Within HISS, an O vacancy near the interface of amorphous Al2O3 on amorphous SiO2 (0.5 Å into the amorphous SiO2 from interface 1, at a site bonded to 1 Al + 1 Si) (remark: one site in one model; a metastable level in HSE06; the same calculation in HSE06 missed its lab check) is found to have a transition level above valence band of amorphous Al2O3 (+2/+1) of 3.39 eV and a transition level above valence band of amorphous Al2O3 (+1/0) of 2.13 eV.